Computed values

When HgBiKS3 (P2_1/m) is calculated with r2SCAN+rVV10 shifted to the HSE06 gap, the refractive index in the long-wavelength limit is 2.56, the high-frequency dielectric constant is 6.57, the real part of the complex refractive index at 589 nm is 2.83, the birefringence in the long-wavelength limit is 0.281, the birefringence at 589 nm is 0.424 and the absorption threshold for vertical transitions at α = 1 μm⁻¹ is 2.50 eV.